Task: estimate the DFT (LDA) result for Cd4SeS3 (P-43m) (remark: doubtful: it includes the strain energy of another functional's geometry).
Answer: formation energy referenced to the F4̄3m phases of CdS and CdSe 4.565 meV/atom